crystal & symmetry & system & method & result \\
\hline
V$_2$CSn MAX phase & P6$_3$/mmc & - & PET-MAD-S 1.6 (machine-learned potential) & formation energy -0.4 eV atom⁻¹ \\
Cs$_2$Tl$_2$NiPdSe$_4$ & Pmn2$_1$ & SL with (m, n) = (2, 2) & r²SCAN & electron band mass 0.64 m_e \\
Hf$_2$WAl$_2$Ga & C2/m & - & HSE & volume 17 Å³ per atom \\
In$_3$Ga$_3$P$_4$As$_2$ & C222 & SL with (m, n) = (1, 1) & MACE-MPA-0 (machine-learned potential) & bulk modulus K 67 GPa \\
MnCoFe$_2$ & P4/mmm & SL with (m, n) = (3, 3) & r²SCAN & magnetic moment 2.1 μ_B/atom \\
TiVN2 & R-3m & 2 + 2 superlattice & GGA-PBEsol & volume 9 Å³ per atom \\
ordered Ba$_{0.5}$Ca$_{0.5}$S$_{0.5}$Te$_{0.5}$ & P2$_1$/m & - & sX-LDA & computed band-gap energy 1.8 eV \\
YLu & P$\bar{6}$m2 & SL with (m, n) = (1, 1) & HSE & formation energy 0.0 eV atom⁻¹ \\